DFT results

With r2SCAN, we obtain for HfTa3Ga2 (Fmm2) an interband imaginary permittivity ε″ at 3 eV of 17 and an interband imaginary permittivity ε″ at 5 eV of 8.8.
Calculations on Rb4AgPu3S8 (R-3m) with r²SCAN+rVV10 yield a Pu–S nearest-neighbor distance of 2.73 angstrom, an Ag–S nearest-neighbor distance of 2.86 angstrom and a Rb–S nearest-neighbor distance of 3.23 angstrom.
With r²SCAN+rVV10, we obtain for C6H11AlCl2O (P-1) an electron effective mass of 1.70 m_e.
With r2SCAN, we obtain for Na2BaNb2O7 (Imm2) a Ba NQCC (absolute value) of 11.9 MHz, a frequency of the uppermost Ba NQR line of 6.14 MHz, an electric field gradient (EFG) V_zz at niobium nuclei of 11.1 ×10²¹ V/m², an asymmetry parameter of the electric field gradient at Nb of 0.91, a Nb NQCC (absolute value) of 85.5 MHz and a frequency of the uppermost Nb NQR line of 13.3 MHz.